DFT results

a-GaZnO (Ga:Zn = 1:5), Zn atom (bonded to 4 O; to 5 O without the defect; 2.40 Å from the defect) at an O vacancy holding one H (charge +1; as H on metal; the missing O was bonded to 5 Zn; nearest metals Zn at 2.1 Å, Zn at 2.1 Å, Zn at 2.4 Å, Zn at 2.4 Å and Zn at 2.8 Å) by r2SCAN (remark: such values missed their lab check; a learned potential made the glass) → quadrupole coupling C_Q of ⁶⁷Zn -22.6 MHz, field-gradient asymmetry η 0.80
a-GaZnO (Ga:Zn = 1:2), Zn atom (bonded to 4 O; 2.55 Å from the defect) at interstitial H (charge +1; as a hydroxyl; nearest metals Ga at 2.4 Å, Zn at 2.5 Å, Zn at 2.5 Å, Zn at 2.7 Å and Zn at 2.7 Å) by LAK on r2SCAN geometries (remark: such values missed their lab check; a learned potential made the glass; includes a lasting rearrangement of the glass) → quadrupole coupling C_Q of ⁶⁷Zn 24.7 MHz